Calculated properties

BiCuS2 [R-3m], using the CuBiSe2 cell parameters
functional: DFT (LDA)
calculated band gap: 0.25 eV
measured: unstrained BiCuS2 (Pnma): band gap 1.65 eV (approximate value)